We ran optB88-vdW on monoclinic LaScH2I4 (space group C2/m, monoclinic) and found that its calculated bandgap is 2.37 eV.

We ran HSEsol on a (11-20) slab of rhombohedral YNi2CuGa4 (space group R-3m, rhombohedral) (t_film = 8.1 Å) and found that its calculated bandgap is 0.00 eV.